1. β-Si3N4(0001) with 6.0 NH2 and 6.0 NH per nm², surface N atom (bonded to 2 H and Si, and to Ga of the adsorbate; donating an H bond to N; level with the adsorbate-free surface's top heavy atom) beside intact adsorbed GaEt3, coverage 0.67 per nm²: HSE06 ΔSCF on r²SCAN+rVV10 geometries (remark: its lab check passed, but had no case like this) N 1s binding energy (referenced to the vacuum level of the adsorbate-free surface, calibrated to one measured line) 402.52 eV, N 1s BE shift from the substrate signal 2.08 eV
2. amorphous SiO2 surface at a coverage of 4.1 OH per nm², N atom (in C12H34N4Zr; bonded to 2 C and Zr; one of 2 alike) of reacted Zr(NEtMe)4 (turned into C12H34N4Zr (with H2 from the slab, on O)), coverage 0.69 per nm²: HSE06 ΔSCF on r²SCAN+rVV10 geometries (remark: its lab check passed, but had no case like this; one small patch, and a learned potential made the glass; the surface is metastable, as it has a lower form; other products may be lower) N 1s binding energy (referenced to the vacuum level of the adsorbate-free surface, calibrated to one measured line) 403.85 eV